Computed values

[r2SCAN] Cu₄SiGeS₆ (space group P1, #1): a-axis lattice constant = 6.365 Å, b-axis lattice constant = 6.369 Å, cell parameter along the c axis = 6.411 Å, volumetric mass density = 4.242 g/cm³, mean nearest-neighbor separation = 2.200 Å
[r2SCAN+rVV10] SnSi₆C₃ (space group R3m, #160): a-axis lattice constant = 3.142 Å, cell parameter along the c axis = 51.21 Å, volumetric mass density = 3.678 g/cm³, mean nearest-neighbor separation = 2.016 Å
[r2SCAN+rVV10] NbSTe (space group Cm): a-axis lattice constant = 27.32 Å, b-axis lattice constant = 3.505 Å, cell parameter along the c axis = 6.077 Å, volumetric mass density = 5.868 g/cm³, mean nearest-neighbor separation = 2.571 Å, interaxial angle β in the conventional cell = 100.6 degrees
[r2SCAN] Pd₄CuNiIn₆ (space group I4/mmm, #139): a-axis lattice constant = 4.594 Å, cell parameter along the c axis = 19.23 Å, volumetric mass density = 10.12 g/cm³, mean nearest-neighbor separation = 2.785 Å
[r2SCAN] Ti₂Mo₂CN (space group Imm2, #44), -4.5% biaxial strain parallel to (100): a-axis lattice constant = 4.349 Å, b-axis lattice constant = 4.080 Å, cell parameter along the c axis = 8.120 Å, volumetric mass density = 7.230 g/cm³, mean nearest-neighbor separation = 2.023 Å, d_min(Ti–first shell) = 2.002 Å
[HSE06] actinium sesquioxide (space group P3̄m1, #164), -2% biaxial strain parallel to (0001): a-axis lattice constant = 3.995 Å, cell parameter along the c axis = 6.469 Å, volumetric mass density = 9.324 g/cm³, mean nearest-neighbor separation = 2.496 Å, d_min(O–first shell) = 2.419 Å, longest O bond length in the first coordination shell = 2.806 Å; vs experiment: unstrained Ac2O3 (P-3m1): density 9.19 g/cm³ (printed as specific gravity); unstrained Ac2O3 (hexagonal, P-3m1): a = 4.08, c = 6.3 Å
[PBEsol] Sr₂Fe₂OSe₂F₂ (space group I4/mmm, #139), nonmagnetic calculation: a-axis lattice constant = 3.931 Å, cell parameter along the c axis = 17.61 Å, volumetric mass density = 6.088 g/cm³, mean nearest-neighbor separation = 2.298 Å
[r2SCAN+D3(BJ)] VTeS (space group P2/m, #10), FM: a-axis lattice constant = 5.977 Å, b-axis lattice constant = 3.341 Å, cell parameter along the c axis = 6.481 Å, volumetric mass density = 5.436 g/cm³, mean nearest-neighbor separation = 2.469 Å, interaxial angle β in the conventional cell = 96.28 degrees